| compound | functional | remark | result |
|---|---|---|---|
| amorphous (SiO$_2$)$_{0.579}$(MgO)$_{0.328}$(Sc$_2$O$_3$)$_{0.093}$ | DFT-HSE06 | a learned potential made the glass | computed energy gap including band tails 5.661 eV |
| amorphous O$_{45.45}$Hf$_{18.18}$Si$_{18.18}$N$_{18.18}$ | DFT-HSE06 | a learned potential made the glass | computed gap including band-tail states 4.39 eV |